DFT results

Cu2HfGa (#194)
functional: r²SCAN
permittivity at 633 nm (ε1): 15
permittivity at 633 nm (ε2): 21

AgPb2NpO8 (C2/m)
functional: HSE
calculated band gap: 0.9 eV

Ca3Mg2Zn2 (#12)
functional: r²SCAN
interband ε2 (0.5 eV): 86
interband ε2 (0.75 eV): 59
interband ε2 (1 eV): 35
interband ε2 (1.25 eV): 24
interband ε2 (1.5 eV): 14
interband ε2 (2 eV): 6.5

C11H15N3O6S (P21)
functional: r2SCAN+rVV10
calculated least direct gap: 3.97 eV

BaPd2Sb2 (#139)
functional: r2SCAN+rVV10
interband ε2 (0.5 eV): 15
interband ε2 (0.75 eV): 11
interband ε2 (1 eV): 8.2
interband ε2 (1.25 eV): 9.1
interband ε2 (1.5 eV): 12
interband ε2 (2 eV): 13

C14H14Mn2N2O16P2 (#2)
functional: r2SCAN+rVV10 shifted to the HSE06 gap
calculated onset above band gap: 2.20 eV
onset of direct absorption at 10 per μm: 5.29 eV
direct absorption at 589 nm: 0.49 per μm
efficiency of an ideal solar cell 0.5 μm thick by direct absorption: 5.9 %

Sr3Pt2Al9 (Immm)
functional: r²SCAN
interband ε2 (0.5 eV): 66
interband ε2 (0.75 eV): 37
interband ε2 (1 eV): 27
interband ε2 (1.25 eV): 24
interband ε2 (1.5 eV): 24
interband ε2 (2 eV): 17

BaNpTiO6 (#163), 237Np Mössbauer parameters
functional: r²SCAN
isomer shift against NpAl2 (Np): -60 mm/s

C12H18Dy2N2NiO20 (#2)
functional: r2SCAN+U+rVV10
bulk over shear modulus: 2.78
longitudinal sound speed: 3.75 km/s
transverse sound speed: 1.85 km/s
mean sound speed: 2.08 km/s
Debye temperature: 283 K
minimum lattice thermal conductivity: 0.87 W/(m K)

Cu6MnTaSe8 (F-43m)
functional: r²SCAN
mean spins with what they induce (Mn): 2.18 μB

SrCd3Cl8 (#166)
functional: r2SCAN+rVV10
hole mass (in the ab plane): 4.3 m_e
hole mass (along c): 1.5 m_e

SbPO4 (antimony phosphate) (#63)
functional: r²SCAN
calculated least direct gap: 4.38 eV
calculated band gap with spin-orbit coupling: 4.17 eV

ScZrPt2Zn2 (#164)
functional: r²SCAN
electrons per atom (filled shells, Sc 3d): 2.0
band centre from the Fermi level (filled shells, Sc 3d): -2.24 eV
electrons per atom (filled shells, Zr 4d): 3.2
band centre from the Fermi level (filled shells, Zr 4d): -2.57 eV
electrons per atom (filled shells, Pt 5d): 9.1
band centre from the Fermi level (filled shells, Pt 5d): -3.52 eV

La4Ir2Ge (#122)
functional: r²SCAN
electrons per atom (filled shells, Ge 4s): 1.4
band centre from the Fermi level (filled shells, Ge 4s): -7.83 eV
electrons per atom (filled shells, Ge 4p): 3.0
band centre from the Fermi level (filled shells, Ge 4p): -1.51 eV

C4H11NO2S (#31)
functional: r2SCAN+rVV10 shifted to the HSE06 gap
refractive index at 589 nm (along a): 1.62
refractive index at 589 nm (along b): 1.60
refractive index at 589 nm (along c): 1.60

CoScCl6 (C2)
functional: r2SCAN+U+rVV10
electron mass within layers: 8.0 m_e
electron density of states mass: 8.9 m_e
effective density of conduction states at 300 K: 6.7e+20 per cm³
distance to the next conduction band: 0.04 eV
hole mass: 3.1 m_e
hole mass within layers: 3.9 m_e